With rev-vdW-DF2, we obtain for the band of the Si-O stretch of OH bonded to Si (mixed with the bend of OH bonded to Si; motion of the slab's own bonds; 5 modes per cell) at the reacting site before the step O-H* + Ru(EtCp)(dmpd) → O-Ru(dmpd)* + EtCpH (dmpd = 2,4-dimethylpentadienyl) on α-cristobalite SiO2(101) with 4.9 single silanols per nm² (1.6 nm² cell) (remark: not checked against measurements) an infrared intensity (per cell, field normal to the surface) of 320 km/mol.